DFT results

At the HSE06 level, TeSe2O6 in R3, rhombohedral shows a theoretical direct band gap of 2.28 eV, a theoretical band gap including spin-orbit coupling of 1.96 eV and a theoretical direct gap Eg,dir with spin-orbit coupling included of 1.97 eV.
According to HSE06, Rb2CsBP2 in C2/c, monoclinic has a theoretical direct band gap of 2.77 eV and a theoretical band gap including spin-orbit coupling of 2.41 eV.
At the r²SCAN+rVV10 level, Cs2HI in R-3m, rhombohedral shows a theoretical direct band gap of 3.34 eV and a theoretical band gap including spin-orbit coupling of 3.26 eV.
According to r2SCAN, Na2PdCl6 (disodium hexachloropalladate) in P21/c, monoclinic has a theoretical direct band gap of 1.83 eV.
According to HSE06, KGeSe3 in P-1, triclinic has a theoretical direct band gap of 2.33 eV and a theoretical band gap including spin-orbit coupling of 2.14 eV.
At the HSE06 level, Ag3SbCl2F6 in C2/m, monoclinic shows a theoretical direct band gap of 2.96 eV, a theoretical band gap including spin-orbit coupling of 2.93 eV and a theoretical direct gap Eg,dir with spin-orbit coupling included of 2.93 eV.
At the HSE06 level, Ag2HgGeTe4 in I-42m shows a theoretical direct band gap of 0.23 eV and a theoretical band gap including spin-orbit coupling of 0.00 eV.
At the HSE06 level, the francium rubidium hydride FrRb3H4 in I4/mmm, tetragonal shows a theoretical direct band gap of 3.24 eV, a theoretical band gap including spin-orbit coupling of 3.16 eV and a theoretical direct gap Eg,dir with spin-orbit coupling included of 3.16 eV.
At the HSE06 level, Cs(H2SeO3)(HSeO3) in P1 shows a theoretical direct band gap of 5.72 eV and a theoretical band gap including spin-orbit coupling of 5.71 eV. Experimentally, Cs(H2SeO3)(HSeO3) (P-1) has an optical gap of 4.77 eV (single crystal, 293 K, optical absorption edge).
At the HSE06 level, K3Fe(CN)6 in P21/c shows a theoretical direct band gap of 3.21 eV.
At the HSE06 level, the cesium niobium chloride Cs3NbCl7 in P4/mbm, tetragonal shows a theoretical direct band gap of 1.58 eV.
At the r2SCAN level, IrP3O9 in Cc, monoclinic shows a theoretical direct band gap of 2.79 eV and a theoretical band gap including spin-orbit coupling of 2.62 eV.
At the HSE06 level, C16H7CuN9 in P-1, triclinic shows a theoretical direct band gap of 2.65 eV.
According to HSE06, the magnesium iron fluoride MgFeF4 in C2/c, monoclinic has a theoretical direct band gap of 4.05 eV.
At the HSE06 level, the rubidium gallium uranium chloride RbGaUCl6 in P-31c, trigonal shows a theoretical direct band gap of 3.04 eV.
According to HSE06, the zirconium ruthenium palladium antimonide Zr2RuPdSb2 in I-42d, tetragonal has a theoretical direct band gap of 1.47 eV, a theoretical band gap including spin-orbit coupling of 1.14 eV and a theoretical direct gap Eg,dir with spin-orbit coupling included of 1.42 eV.
According to HSE06, the thallium plutonium selenide Tl4PuSe4 in C2/m, monoclinic has a theoretical direct band gap of 0.93 eV.
At the r2SCAN level, the lithium neptunium molybdenum oxide LiNpMo2O8 in C2, monoclinic shows a theoretical direct band gap of 0.70 eV and a theoretical band gap including spin-orbit coupling of 0.52 eV.
At the HSE06 level, Tl2Pd3P4O14 in Imma, orthorhombic shows a theoretical direct band gap of 3.46 eV, a theoretical band gap including spin-orbit coupling of 3.37 eV and a theoretical direct gap Eg,dir with spin-orbit coupling included of 3.45 eV.
According to HSE06, (CH3NH3)2NaRuBr6 in C2/m, monoclinic has a theoretical direct band gap of 2.02 eV.
At the r²SCAN+rVV10 level, Cu2SrGeSe4 in Pmn21, orthorhombic shows a theoretical direct band gap of 0.94 eV.
According to HSE06, FeSO3 in Pnma has a theoretical direct band gap of 4.13 eV.
According to HSE06, the samarium manganese aluminum sulfide Sm3MnAlS7 in P63, hexagonal (remark: 4f levels left out) has a theoretical direct band gap of 2.96 eV.
At the HSE06 level, PtTl2Br2Cl2 in Pmm2, orthorhombic shows a theoretical direct band gap of 2.88 eV, a theoretical band gap including spin-orbit coupling of 2.12 eV and a theoretical direct gap Eg,dir with spin-orbit coupling included of 2.70 eV.
At the r²SCAN+rVV10 level, CdAu2I4 in I-4 shows a theoretical direct band gap of 1.28 eV and a theoretical band gap including spin-orbit coupling of 1.07 eV.
At the HSE06 level, ZrSn(BO3)2 in R-3 shows a theoretical direct band gap of 4.64 eV, a theoretical band gap including spin-orbit coupling of 4.53 eV and a theoretical direct gap Eg,dir with spin-orbit coupling included of 4.58 eV.
According to HSE06, PuP2ClO8 in C2/m has a theoretical direct band gap of 0.94 eV.
At the HSE06 level, SrYAgTe3 in P21/m shows a theoretical direct band gap of 1.29 eV, a theoretical band gap including spin-orbit coupling of 1.04 eV and a theoretical direct gap Eg,dir with spin-orbit coupling included of 1.11 eV.
At the HSE06 level, the rubidium sodium cadmium selenide RbNaCdSe2 in P3m1, trigonal shows a theoretical direct band gap of 1.64 eV, a theoretical band gap including spin-orbit coupling of 1.51 eV and a theoretical direct gap Eg,dir with spin-orbit coupling included of 1.51 eV.
At the r2SCAN level, Cs2SrSnO4 in I-4 shows a theoretical direct band gap of 3.28 eV and a theoretical band gap including spin-orbit coupling of 3.26 eV.
According to HSE06, the cadmium beryllium sulfide CdBeS2 in Pna21, orthorhombic has a theoretical direct band gap of 3.60 eV and a theoretical band gap including spin-orbit coupling of 3.59 eV.
According to HSE06, CsMnS3C3N3 in P21/c, monoclinic has a theoretical direct band gap of 4.27 eV.